First-principles data

- a Ga dangling bond (backed by three N) near the interface of SiO2 on the polar faces of GaN, 0.7 Å into the GaN from interface 1, the Ga face, (0001), of GaN against SiO2, total charge 0, reaction: Ga• + H2S → Ga-SH + H: DFT-HSE06 (remark: one path at one site in one model; the dangling bond's spin starts on another atom; the released atom ends up bonded, not free; not checked against measurements) energy change from the isolated neutral dangling bond and gaseous H2S to the initial state 0.36 eV, final-state energy on the reaction path, measured from the unreacted neutral dangling bond and isolated H2S 0.96 eV